Simulation summary

Compound, System, Functional, Remark, Transition-state energy relative to the adsorbed reactant [eV]
reaction Rh(acac)(cod)* → Rh(CH3C(O)CHC(CH2)O)(cod)* + H* on Rh(211) precovered with 7.9 NH per nm², "1.78 nm² cell, acac: acetylacetonate, cod: 1,5-cyclooctadiene", RPBE//rev-vdW-DF2, "the reactant is unbound in this method, so this means little", 1.37